Calculated properties

According to PBEsol, the rubidium zinc arsenide RbZn<sub>4</sub>As<sub>3</sub> (P4/mmm) (-0.8% uniaxial deformation along [110]) has a mean transverse normal strain of 0.306 %.

According to r2SCAN, the yttrium chloride YCl<sub>3</sub> (P6<sub>3</sub>/m) (-2.4% uniaxial deformation along [0001]) has an a of 7.651 angstrom, a unit-cell parameter c of 3.861 angstrom, a density of 3.313 g/cm^3, an avg. NN distance r<sub>NN</sub> of 2.738 angstrom, a minimum distance from Y to its nearest neighbors of 2.738 angstrom and a first-shell Y bond distance (max.) of 3.087 angstrom. Experimentally, unstrained YCl3 (C2/m) has a density of 2.67 g/cm³.

At the r2SCAN+rVV10 level, Al2SeS (P-6m2) shows an effective mass of electrons of 0.50 m_e.

At the AM05 level, Ga<sub>3</sub>P<sub>2</sub>As (P3m1) (same cell size and shape as Al<sub>3</sub>P<sub>2</sub>As) shows a calculated minimum direct energy gap of 1.119 eV.

At the PBE+U level, the strontium hafnium manganese oxide Sr<sub>2</sub>HfMnO<sub>6</sub> (P4/mmm) (remark: not the ground state) shows a maximum local spin moment of 3.382 Bohr magnetons.

According to WC, GaAlNAs (P3m1) has a density of states within about 0.2 eV of the Fermi energy of 0.094 states/eV per atom.

At the WC level, ZrFe<sub>4</sub>Al<sub>8</sub> intermetallic (I4/mmm) (nonmagnetic calculation) (remark: doubtful: it includes the strain energy of another functional's geometry) shows an energy difference E − E(FM start) of 169.5 meV per Fe atom.

At the PET-MAD-S 1.6 (machine-learned potential) level, WAsO5 (Pnma) shows a lowest ω<sub>opt</sub>(Γ) (< 0 if imaginary) of -61.85 cm^-1.

According to PBEsol, the cobalt boride CoB (Pnma) (-1.2% uniaxial deformation along [100]) (remark: doubtful) has a density of states within about 0.2 eV of the Fermi energy of 0.149 states/eV per atom.

According to mBJ, the indium gallium aluminum antimonide In<sub>2</sub>GaAl<sub>2</sub>Sb<sub>5</sub> (Cm) has a calculated minimum direct energy gap of 0.775 eV.

At the PBE level, TaGeSi (I4mm) (-1% uniaxial strain along [110]) shows an electronic density of states at the Fermi level N(E<sub>F</sub>) of 0.283 states/eV per atom, an average v<sub>F</sub> of 7.735 10⁵ m/s, a strain energy of 1.840 meV atom⁻¹ and a σ (uniaxial, tension positive) of -3.661 GPa.

According to SevenNet-l3i5 (machine-learned potential), NaLiTaNbO<sub>6</sub> (C2) (-2% (100) biaxial strain) has a V/N of 13.1 Å³/atom.

According to Stillinger-Weber (force field), Hg5S3Se2 (R3m) has a modulus of rigidity (Hill average) of 21.81 GPa, a Hill Young's modulus E<sub>H</sub> of 58.49 GPa, a C<sub>11</sub> of 92.25 GPa, a C<sub>12</sub> of 48.23 GPa, a C<sub>13</sub> of 43.41 GPa and a C<sub>33</sub> of 96.11 GPa.

At the PBEsol level, the indium gallium aluminum nitride InGa<sub>3</sub>Al<sub>2</sub>N<sub>6</sub> (R3) (+3% (0001) biaxial strain) shows an effective mass of electrons of 0.17 m_e.

According to MEAM (force field), Si<sub>3</sub>C<sub>2</sub> (Cm) (-1.6% uniaxial deformation along [010]) (remark: doubtful: it relaxed to a cell whose proportions differ from the given one's by over 8%) has a V/N of 11.3 Å³/atom.

According to HSE06, the scandium aluminum gallium nitride Sc<sub>2</sub>AlGa<sub>3</sub>N<sub>6</sub> (P2/m) has a calculated minimum direct energy gap of 2.632 eV.

At the SevenNet-l3i5 (machine-learned potential) level, Mg<sub>7</sub>La intermetallic (P4/mmm) (+1% (001) biaxial strain) (remark: without LO-TO splitting) shows a highest optical phonon frequency at Γ of 205 cm^-1.

According to r2SCAN, RuCo (Pm) has a net magnetization of 0.95 Bohr magnetons per atom.

According to PET-OMat-S (machine-learned potential), Ru<sub>2</sub>Ir<sub>5</sub>Co<sub>5</sub> intermetallic (P3m1) has a lowest ω<sub>opt</sub>(Γ) (< 0 if imaginary) of 32.42 cm^-1.

According to r2SCAN, BaMgOS (Cmcm) has a calculated minimum direct energy gap of 3.122 eV.

According to HSE06@PBE, KYHf2O6 (Fm-3m) has a calculated minimum direct energy gap of 4.454 eV.

At the PBE+D3(BJ) level, the copper sulfide CuS<sub>2</sub> (P6<sub>3</sub>/mmc) shows an energy per atom referenced to the Pa-3 structure of 299.0 meV atom⁻¹.

According to PBE, Pt<sub>2</sub>AuAg intermetallic (Pmm2) (remark: doubtful: it includes the strain energy of another functional's geometry) has an E<sub>form</sub> of 0.03 eV atom⁻¹.

According to LDA, TiSSe (P3m1) has a density of states within about 0.4 eV of the Fermi energy of 0.448 states/eV per atom.

At the PET-MAD-S 1.6+D3(BJ) (machine-learned potential) level, the calcium indium selenide CaIn<sub>2</sub>Se<sub>4</sub> (I-4) shows a V/N of 28.6 Å³/atom.

At the vdW-DF-C09 level, wurtzite BP shows a modulus of rigidity (Hill average) of 156.7 GPa, a Hill Young's modulus E<sub>H</sub> of 357.0 GPa, a C<sub>11</sub> of 396.0 GPa, a C<sub>12</sub> of 63.58 GPa and a C<sub>13</sub> of 29.55 GPa. Experimentally, BP (F-43m) has a shear modulus of 136 GPa and a Young's modulus of 324 GPa.

At the LDA level, Li2SrGeS4 (I-42m) (-1.6% biaxial strain in the (001) plane) shows a hole eff. mass (directional harmonic avg.) of 0.770 m_e, a strain energy of 3.286 meV atom⁻¹ and a direction-averaged in-plane stress σ<sub>ip</sub> (positive for tension) of -1.606 GPa.

According to r2SCAN, Si<sub>7</sub>Ge<sub>3</sub>Sn<sub>4</sub> (R3m) (under an applied pressure of 3 GPa) has a relative change in volume ΔV/V<sub>0</sub> of -3.980 %.

At the PBEsol level, CsGeBrI<sub>2</sub> (P4/mmm) (same cell size and shape as CsGeClI<sub>2</sub>) shows an avg. NN distance r<sub>NN</sub> of 3.006 angstrom and a Br-site bond length averaged over the 2 nearest neighbours of 2.588 angstrom.

According to PBE, SiPb (P6<sub>3</sub>/mmc) has a density of states within about 0.2 eV of the Fermi energy of 0.587 states/eV per atom and an energy per atom referenced to the I-4m2 structure of 13.08 meV atom⁻¹.

According to PBE, YSc2In2N5 (Cm) (-2% biaxial strain in the (001) plane) has an effective mass of electrons of 0.44 m_e.

At the SevenNet-l3i5 (machine-learned potential) level, the magnesium copper phosphide MgCuP (Pnma) (+1% (100) biaxial strain) shows a V/N of 15.1 Å³/atom.